Simulation summary

O vacancy close to the Si(001)/HfSiO$_4$ interface, 7.4 Å on the HfSiO$_4$ side of interface 2, the lower Si(001)/HfSiO$_4$ interface, site bonded to 1 Hf, 1 Si by HSE06 (remark: one site in one model; shallow levels aren't counted; a lower structure may be missing) → equilibrium charge state at E$_F$ = E$_{VBM}$ of Si 2 e, q(E$_F$ = E$_C$), Si 0.00 e